In the lab, unstrained SrHfO3 (cubic perovskite, Pm-3m) shows a band gap of 6.1 eV. At the HISS level, tetragonal strontium hafnium oxide (space group I4/mcm, #140) (+4.5% biaxial strain in the (100) plane, other dimensions held) shows a computed VBM–CBM gap of 6.1 eV. According to vdW-DF2, BaAuCu (space group P-6m2) has a lowest zone-centre optic mode frequency (negative when imaginary) of 54.17 cm^-1. According to DFT-HSE06, B2PAs (space group P-4m2) has a lowest zone-centre optic mode frequency (negative when imaginary) of 262.9 cm^-1. According to PET-OMAD-S (machine-learned potential), BaCaCd2Ag2 (space group P-3m1) has an elastic stiffness coefficient c44 of 11.86 GPa, a Poisson's ratio νH in the Hill approximation of 0.320, a polycrystalline P-wave velocity of 2.909 km/s, a polycrystalline transverse sound velocity of 1.496 km/s and a θD from the mean sound velocity of 166.3 K. At the AM05 level, La2Zn2AsSbO2 (space group P4mm) (+2.4% biaxial strain in the (001) plane, other dimensions held) shows an energy difference ΔE with respect to the unstrained lattice of 12.11 meV/atom and a mean in-plane stress (negative in compression) of 4.095 GPa. At the rVV10 level, ZrSn2S4Se2 (space group P3m1, #156) shows a mean atomic volume of 24 Å³/atom. At the r²SCAN+SOC level, GaAlCdSe3Te (space group P1, #1) (-1.5% biaxial strain in the (100) plane) shows an energy difference ΔE with respect to the unstrained lattice of 2.851 meV/atom and a mean in-plane stress (negative in compression) of -1.106 GPa. According to DFT-PBEsol, Nb4Ta2AsP5 (space group Cm, #8) has a mean atomic volume of 16 Å³/atom. According to DFT-r2SCAN, Sc4S (space group R-3m, #166) (at 0.5 GPa) has a density of electronic states g(E) within roughly 0.2 eV on either side of the Fermi level of 1.227 states/eV per atom. In experiments on Zn2Mg (phase not stated), the band gap is 0 eV (metallic, no gap). At the DFT (LDA) level, C15 Zn2Mg (space group Fd-3m, #227) shows a computed VBM–CBM gap of 0.0 eV. At the SevenNet-0 (machine-learned potential) level, Re3Ta (space group P4/nmm, #129) shows an elastic stiffness coefficient c44 of 34.11 GPa, a Poisson's ratio νH in the Hill approximation of 0.469, a polycrystalline P-wave velocity of 4.139 km/s, a polycrystalline transverse sound velocity of 1.006 km/s and a θD from the mean sound velocity of 136.5 K. At the r²SCAN+SOC level, ZnNaSeH (space group R-3m, #166) shows a mean atomic volume of 18 Å³/atom.